DFT results

1. La3ScO6 in R-3: a fit to the RPA's screening (on r2SCAN's bands) inverse range of the screening 1.37 Å⁻¹